{"compound": "CaAl2Si2-type BaMg2As2", "method": "DFT-PBEsol", "frequency of the lowest Γ-point optical mode (negative values denote imaginary frequencies) [cm-1]": 91.49, "isotropic average of the lattice thermal conductivity tensor at room temperature [W/mK]": 5.728, "phonon thermal conductivity perpendicular to the c-axis at room temperature [W/mK]": 6.089, "lattice contribution to the c-axis thermal conductivity at room temperature [W/mK]": 5.005, "mean phonon thermal conductivity κph at room temperature, excluding phonon-isotope scattering [W/mK]": 5.798}
{"compound": "tetragonal Cd2ZnTe3", "space_group": "I-4m2", "method": "DFT-PBEsol", "frequency of the lowest Γ-point optical mode (negative values denote imaginary frequencies) [cm-1]": 37.27, "isotropic average of the lattice thermal conductivity tensor at room temperature [W/mK]": 4.856, "phonon thermal conductivity perpendicular to the c-axis at room temperature [W/mK]": 5.321, "mean phonon thermal conductivity κph at room temperature, excluding phonon-isotope scattering [W/mK]": 4.953}